1. CsSrICl2 in P4mm: GGA-PBE (remark: doubtful: the cell and its end members may not have kept one structure) energy of mixing ΔE_mix (reference states: CsSrCl3 and CsSrI3, both in space group P1) -9.410 meV per atom